First-principles data

## Si0.5Ge0.5(100), with OH on each dimer's Si and H on its Ge, on alternate sides of the row, inhibitor layer of (dimethylamino)trimethylsilane (bound by SiMe3(NMe2) + H* → SiC3H9* + C2H7N), 1.22 nm² cell
HSE06-D3(BJ)//r2SCAN+rVV10 results
remark: r2SCAN+rVV10 missed its lab check on layers' densities and losses
differential adsorption reaction energy per molecule, 0 → 0.8 molecules/nm² (negative = exothermic): -1.16 eV

## W(110) (clean surface), inhibitor layer of butanethiol (bound by BuSH → C4H9S* + ½ H2), 1.48 nm² supercell
optB88-vdW//r2SCAN+rVV10 results
remark: r2SCAN+rVV10 missed its lab check on layers' densities and losses
differential adsorption reaction energy per molecule, 0 → 0.7 molecules/nm² (negative = exothermic): -2.55 eV

## bare Rh(111), inhibitor layer of (dimethylamino)trimethylsilane (bound by SiMe3(NMe2) → SiC5H14N* + ½ H2), 0.99 nm² cell
r2SCAN+rVV10 results
remark: this method missed its lab check on layers' densities and losses
differential adsorption reaction energy per molecule, 0 → 1 molecules/nm² (negative = exothermic): -1.28 eV

## (3 OH + 1 H2O) per 4 top Ga atoms on GaN(0001), inhibitor layer of butanethiol (bound by BuSH + OH* → C4H9S* + H2O), 1.05 nm² supercell
r2SCAN+rVV10 results
remark: this method missed its lab check on layers' densities and losses; the slab has a lower form; this layer may not form
differential adsorption reaction energy per molecule, 0 → 1 molecules/nm² (negative = exothermic): -0.27 eV